Crystal & Case & Functional & Spin density integrated over the atom's Voronoi cell [electrons] \\
\hline
silicon-I & tantalum substitutional (Ta(Si)), charge -1, spin 1, about Td symmetry, nucleus: Si with 4 Si at 2.36 Å, 6.67 Å from the atom with the most spin, mean of 12 alike & DD-PBE0 on HSE06 geometries & 0.001 \\